Calculated properties

InGaZnO4 in P2/m, Os on Ga's site, Ga and Zn ordered in rows, charge 0, spin 3/2, about Cs symmetry, nucleus: O with 2 Zn at 1.96 Å, 1 Ga at 2.00 Å and 1 Os at 2.22 Å, 2.22 Å from the atom with the most spin | DFT-HSE06 | isotropic hyperfine parameter a for ¹⁷O: -39.0 MHz | anisotropic part b of the ¹⁷O hyperfine interaction (A∥ = a$_{iso}$ + 2b): -4.81 MHz | ¹⁷O quadrupolar coupling constant C$_Q$: -1.12 MHz | asymmetry parameter η: 0.61 | Voronoi spin population of the atom: 0.168 electrons | site-projected net spin of s character (PAW sphere): 0.014 electrons
etch reaction of SiF$_3$-SiH$_3$ with NH$_4$⁺/F⁻ (silicon cluster model, Si-Si bond breaking, aqueous), 1 M pre-complexed etchant, +3 explicit H2O, associative route | r2SCAN-D4/SMD//B3LYP-D4 (remark: this method missed its lab check; in ωB97M-V/SMD it lies below a neighboring minimum, so is no barrier from that side) | ΔG(TS4) vs. separated reactants (2 H transfers, 25 °C): 23.2 kJ mol⁻¹
amorphous Ga-Zn oxide (Ga:Zn = 1:1), Ga atom (bonded to 4 O; 2.50 Å from the defect) at an O vacancy (charge +2; the missing O was bonded to 2 Ga and 1 Zn; nearest metals Zn at 2.1 Å, Ga at 2.1 Å, Ga at 2.5 Å, Ga at 3.1 Å and Ga at 3.7 Å) | LAK on r2SCAN geometries (remark: such values missed their lab check; a learned potential made the glass; includes a lasting rearrangement of the glass) | gallium-71 quadrupolar coupling C_Q: 49.2 MHz
loss of H⁺ from [Ta(C$_2$H$_3$O$_2$)(OH)$_5$]⁻ to give [TaO(C$_2$H$_3$O$_2$)(OH)$_4$]²⁻ in aqueous solution, ligand, in any protonation state: acetate | DLPNO-CCSD(T)/CBS//B3LYP-D4 plus ωB97M-V/SMD solvation with no outer waters and a literature proton hydration energy (remark: the same calculation in ωB97M-V/SMD missed its lab check; the method's mean absolute error on like measurements is 4.4 log units) | pKa (25 °C): 7.8
gaseous ZnPh2, name: diphenylzinc | binary-encounter-Bethe (BEB) theory on G0W0 levels//ωB97X-D3(BJ) (remark: not checked against measurements) | total ionisation cross section σ$_{ion}$ for 10 eV electrons: 0.735 Å² | total ionisation cross section σ$_{ion}$ for 12 eV electrons: 2.51 Å² | total ionisation cross section σ$_{ion}$ for 15 eV electrons: 6.15 Å² | total ionisation cross section σ$_{ion}$ for 20 eV electrons: 12.7 Å² | total ionisation cross section σ$_{ion}$ for 30 eV electrons: 22.1 Å² | total ionisation cross section σ$_{ion}$ for 50 eV electrons: 29.7 Å²
cubic Y$_2$O$_3$ in Ia$\bar{3}$, substitutional Sb impurity at the Y site (SbY), charge +1, spin 1/2, on the Y site with 6 O at a mean 2.28 Å, about C3 symmetry, nucleus: Y with 6 O at 2.24 to 2.32 Å, 4.02 Å from the atom with the most spin, mean of 3 alike | PBEsol on HSE06 geometries (remark: this charge is never the stable one) | Voronoi spin population of the atom: 0.005 electrons
an adlayer of CN on Al-terminated Ni2Al3(10-11), 1.21 nm² cell | RPBE//rev-vdW-DF2 (remark: not checked against measurements; the surface itself rearranges) | Ē_f per adsorbate (θ = 9.1 nm⁻², zero of energy: CH$_4$(g), NH$_3$(g), H$_2$(g)): 2.94 eV | Ē_f per adsorbate (θ = 9.9 nm⁻², zero of energy: CH$_4$(g), NH$_3$(g), H$_2$(g)): 3.02 eV
m-ZrO$_2$, O–Ta defect pair (O$_{i}$–Ta$_{Zr}$), charge 0, spin 1/2, about C1 symmetry, nucleus: O with 3 Zr at 2.06 to 2.12 Å, 4.4 Å from the atom with the most spin | r2SCAN on HSE06 geometries (remark: this charge is never the stable one) | ¹⁷O quadrupolar coupling constant C$_Q$: -0.68 MHz | Voronoi spin population of the atom: 0.021 electrons
ferroelectric orthorhombic HfO$_2$, vacancy–Sr defect pair (VO–SrHf), ground-state structure at each charge state q | DFT-HSE06 (remark: the supercell may bias an open shell's anisotropy; not checked against measurements) | CTL (0/-1) referenced to the valence band edge, cell volume changed hydrostatically by -1.5%: 4.302 eV | CTL (0/-1) referenced to the valence band edge, cell volume changed hydrostatically by +1.5%: 4.291 eV | ε(0/-1) − E$_{VBM}$ at -2% biaxial (001) strain: 4.344 eV | ε(0/-1) − E$_{VBM}$ at +2% biaxial (001) strain: 4.254 eV | thermodynamic transition level ε(0/-1) relative to the valence band maximum, uniaxial stress along [100] giving -1% strain: 4.268 eV | thermodynamic transition level ε(0/-1) relative to the valence band maximum, uniaxial stress along [100] giving +1% strain: 4.319 eV
the reaction TiBr4* + SiI3* → TiBr3* + SiBrI3* on Si-terminated C49-TiSi2(021) (axes a < c < b) | r2SCAN+rVV10//rev-vdW-DF2 (remark: this method puts whole depositions too far uphill; an adsorbed state has a lower form, perhaps behind a barrier; the surface itself rearranges; an adsorbate has partly split) | ΔE$_r$ (each adsorbed species calculated separately): 0.08 eV
clean Co(0001) surface, surface Co atom (bonded to 9 Co, and to O of the adsorbate; 0.3 Å above the adsorbate-free surface's top heavy atom) beside intact adsorbed N2O, adsorbate coverage of 1.19 per nm² | PBEsol ΔSCF on r2SCAN+rVV10 geometries (remark: at best metastable, as a reacted form is lower; about the mean of a spin-split line) | ΔBE(Co 2p3/2) vs. the substrate peak: -0.07 eV
CH3 adsorbed on Mo(321) precovered with 1.8 acac per nm², 1.67 nm² cell, acac: acetylacetonate | RPBE//rev-vdW-DF2 (remark: the same calculation in rev-vdW-DF2 missed its lab check on clean surfaces; the layer has a lower arrangement that the search missed; the clean surface's cell may differ in width) | adsorption energy penalty vs. the clean surface (positive = weaker binding): 0.11 eV
entrance-channel complex of the gas-phase Hf(NH$_2$)$_2$Cl$_2$ + NH$_3$ → Hf(NH$_2$)$_3$Cl + HCl protolysis, spin singlet | ωB97X-D3(BJ) | S − S(separated reactants) at 298 K and 1 bar: -146.1 J/(mol K) | Hirshfeld charge of the first reactant fragment: -0.24 e
parallel WSi$_2$N$_4$ bilayer with the top layer displaced halfway from AbBcBbA BcCaCcB to AbBcBbA CaAbAaC registry, at 2 GPa vertical pressure, sites listed from the bottom up, capitals for anions | rev-vdW-DF2 (remark: not checked against measurements) | energy (enthalpy) relative to AbBcBbA BcCaCcB stacking: 18.83 meV per unit cell | vdW gap d$_{vdW}$ (atomic plane to atomic plane): 2.907 Å
orthorhombic ZrSi$_2$ in Cmcm, Hf diffusion by exchange with a vacancy, Zr-site substitution with a V_Zr partner, c < a < b setting | PBEsol on r2SCAN geometries (remark: not checked against measurements; activation energies built on it missed their lab check) | activation energy for migration within the (010) plane: 5.54 eV | upper bound on the barrier to 3D long-range migration, E$_m$: 6.11 eV | highest saddle-point energy for solute jumps, relative to the most stable solute–vacancy pair: 5.43 eV
the aqueous conversion of [Te(C4H3O6)(OH)4]⁻ (octahedral, singlet, ligand bound by 2 alcohol O, protonated at carboxyl O) to [TeO(C4H4O6)(OH)3]⁻ (octahedral, singlet, ligand bound by 2 alcohol O, protonated at carboxyl O ×2), balanced by liquid water; ligand, in any protonation state: L-tartrate | LC-ωPBE-D3(BJ)/SMD//B3LYP-D4 with no outer waters (remark: not checked against measurements) | standard Gibbs energy change at 25 °C: 7.0 kJ mol⁻¹
the reaction Hf(N(CH3)2)4(NH2)* → Hf(N(CH3)2)3(NH2)* + N(CH3)2* on Hf/N-terminated HfN(100) | rev-vdW-DF2 (remark: this method missed its lab check) | E$_a$ from the adsorbed reactant: 0.67 eV
amorphous In-Zn oxide (In:Zn = 1:1), H atom (of a hydroxyl; nearest O at 0.975 and 2.12 Å; its O has In at 2.13 Å (which has 6 O), In at 2.24 Å (6 O)) at interstitial H (charge +1; as a hydroxyl; nearest metals In at 2.6 Å, In at 2.6 Å, In at 2.8 Å, Zn at 2.9 Å and Zn at 3.1 Å) | LAK on r2SCAN geometries (remark: such values missed their lab check, which had only other elements; a learned potential made the glass) | ²H quadrupole coupling constant C_Q: 0.268 MHz | electric field gradient asymmetry parameter: 0.04
CdTe, Ti at an interstitial site (Ti$_{i}$) | DFT-HSE06 (remark: a lower state may be missing; spin-orbit coupling matters here, and is left out; less sure for a partly filled d or f shell; a charge may not be stable; this method missed its lab check) | ε(3+/2+) − E$_v$: 0.24 eV | E$_c$ − ε(3+/2+): 1.34 eV
GaAs, substitutional Pt impurity at the Ga site (PtGa), charge +1, spin 1, about Cs symmetry, nucleus: As with 1 Pt at 2.43 Å and 3 Ga at 2.46 to 2.50 Å, 2.43 Å from the atom with the most spin, mean of 2 alike | DFT-HSE06 (remark: the ground state is unsure; sensitive to the k-mesh; the isotropic part lacks core polarization; in a test radical the isotropic part was over 25% off the all-electron value) | ⁷⁵As isotropic hyperfine coupling constant a$_{iso}$: 48.8 MHz | ⁷⁵As anisotropic hyperfine constant b (A∥ = a + 2b): 29.1 MHz
hydroxylated bixbyite In2O3(111), with 3.4 bridging OH per nm², N atom (in C4H13N2Si; bonded to 2 C and Si) of the adsorbed product of the step O-H* + SiH(NMe2)3 → O-SiH(NMe2)2* + HNMe2, coverage 0.56 per nm² | r2SCAN ΔSCF on r2SCAN+rVV10 geometries (remark: its lab check passed, but had no case like this; the product may have lower forms) | N 1s BE (vs. E$_{vac}$ of the adsorbate-free surface, one-point calibration to experiment): 403.19 eV
tetragonal (P42/nmc) HfO2 with C on 1.56% of the anion sites and compensating vacancies on 1.56% of the O sites, stress-free, Hf32CO62 cell | r2SCAN+rVV10 (remark: the tetragonal cell is distorted, and is tetragonal only on average) | ECN of Hf: 6.5 | mean Hf bond length: 2.131 Å | ECN of O: 3.3 | mean O bond length: 2.133 Å | ECN of C: 4.0 | mean C bond length: 2.153 Å
Si$_2$Cl$_6$/Ti(0001), clean surface, coverage 0.84 per nm², reacted: split into Si2 (on Ti) and 6 × Cl (on Ti), 6 Si-Cl bonds opened | r2SCAN+rVV10 (remark: this method missed its lab check; the slab's magnetism is unchecked; the slab's magnetism is probably much exaggerated; other products may be lower) | reactive adsorption energy from the gas (negative if exothermic): -13.72 eV
amorphous In-Ga-Zn oxide (In:Ga:Zn = 1:3:2), O atom (neighbours Zn at 1.94 Å (which has 4 O), Zn at 2.01 Å (4 O), Zn at 2.06 Å (4 O), In at 2.17 Å (6 O)), defect-free, quenched sample 8, 1 eV broadening, energy scale calibrated to ZnO's measured peak | r2SCAN with a full core hole (remark: such values missed their lab check; a learned potential made the glass) | oxygen K-edge XAS onset (0.25 Mb cross-section threshold): 532.13 eV | O K-edge XAS centroid (528–548 eV): 538.37 eV | O K-edge XAS peak position (1st of 2 peaks): 533.8 eV | O K-edge absorption peak energy (2nd of 2 peaks): 538.1 eV
the reaction Ir(MeCp)(cod)* + O* → Ir(cyclo[CCH2CH2CHCHCH2CH2CH])(MeCp)* + OH* on Ir(111) precovered with 7.4 O per nm², 1.61 nm² cell, cod: 1,5-cyclooctadiene | harmonic transition-state theory on RPBE//rev-vdW-DF2 (remark: includes a transfer of charge that depends on the cell, and is probably overstated; may be too fast, as any rise to the separated fragments isn't counted) | common logarithm of the rate constant of the forward reaction in s⁻¹ per site, at 200 °C and unit coverages: 2.2 | common logarithm of the rate constant of the forward reaction in s⁻¹ per site, at 300 °C and unit coverages: 4.1 | common logarithm of the rate constant of the forward reaction in s⁻¹ per site, at 400 °C and unit coverages: 5.6
bare Ru(0001), C atom (in C7H9Ru; bonded to 3 C and Ru) of the adsorbed product of the step Ru(EtCp)2 → Ru(EtCp)* + EtCp*, coverage 0.99 per nm² | PBEsol ΔSCF on r2SCAN+rVV10 geometries (remark: its lab check passed, but had no case like this; the product may have lower forms) | C 1s binding energy (referenced to the Fermi level, calibrated to one measured line): 284.66 eV
4H-SiC, substitutional vanadium impurity at the Si site next to a C-on-Si antisite defect, 4H polytype, charge -1, spin 1, on the quasi-cubic site of Si and the quasi-cubic site of Si, about C1 symmetry, nucleus: C with 4 C at 1.61 to 1.68 Å, part of the defect, 3.06 Å from the atom with the most spin | r2SCAN on HSE06 geometries | Voronoi spin population of the atom: 0.021 electrons
gaseous hafnium tetrafluoride (HfF4), Hf atom (bonded to 4 F), isolated molecular species | all-electron r2SCAN ΔSCF on r2SCAN+rVV10 geometries (remark: its lab check passed, but lacked some of these elements; less sure for a transition metal in a compound) | ΔE$_B$(Hf 4f7/2) relative to Hf bound to 4 Cl in HfCl$_4$(g): 0.93 eV
one Co atom on free-standing monolayer 1T-PtSe2 with one Pt vacancy | rev-vdW-DF2 on r2SCAN+rVV10 geometries (remark: the same calculation in r2SCAN+rVV10 missed its lab check; the top is a crossing of two electronic states) | ΔE$_{TS}$ for passing through the sheet (ref. adatom on pristine sheet): 0.06 eV
a-GaZnO (Ga:Zn = 5:1), O atom (bonded to 2 Ga and 1 Zn; 2.61 Å from the defect) at interstitial H (charge -1; as H on metal; nearest metals Ga at 1.5 Å, Ga at 2.4 Å, Ga at 2.6 Å, Ga at 3.0 Å and Ga at 3.1 Å) | DFT-r2SCAN (remark: such values missed their lab check; a learned potential made the glass; usually not the lowest form at this charge) | C_Q (e²qQ/h) of ¹⁷O: 5.11 MHz | electric field gradient asymmetry parameter: 0.44
a single W adatom on one layer of pseudomorphic Pd on Cu(100) | transition-state theory on r2SCAN+rVV10 (remark: not checked against measurements; a lower site may have been missed; the adatom is metastable, as it's lower once it enters or rearranges the surface; the adatom is partly embedded, or the surface buckles under it; probably depends on the cell's size; the added element's arrangement is assumed; the prefactor is assumed, and may be tenfold off) | hopping rate per path in the easiest direction at 25 °C: 360000 s⁻¹ | hopping rate per path in the easiest direction at 100 °C: 1.3e+07 s⁻¹ | hopping rate per path in the easiest direction at 250 °C: 8.2e+08 s⁻¹ | hopping rate per path in the easiest direction at 400 °C: 8.8e+09 s⁻¹
gas-phase dissociative electron attachment e⁻ + Nb(tBu)Cl4 → Nb(tBu)Cl3⁻ (rearranged) + Cl | B2GP-PLYP-D3(BJ)//ωB97X-D3(BJ) (remark: not checked against measurements) | minimum energy thermochemically required for the reaction at 0 K: 1.13 eV